When the transition state of the gas-phase oxidative addition TaHCp2 + NH3 → TaH2(NH2)Cp2 (via the spin-triplet route) is calculated with ωB97X-D3(BJ), the r_N–H (breaking bond) is 1.46 Å, the breaking-bond N-H MBO is 0.25, the bond-forming Ta···N distance is 2.16 Å, the Mayer bond order of the developing tantalum–nitrogen bond is 0.73, the bond-forming Ta···H distance is 1.95 Å and the Mayer bond order of the developing tantalum–hydrogen bond is 0.27.
We ran ωB97X-D3(BJ) on the gas-phase abstraction SiH(CH3)3 + NH2 → SiH(CH2)(CH3)2 + NH3 and found that its newly formed N–H bond distance in product 2 is 1.01 Å, its Mayer bond order of the second product's new nitrogen–hydrogen bond is 1.00 and its Hirshfeld charge at the N center of the second product is -0.33 e.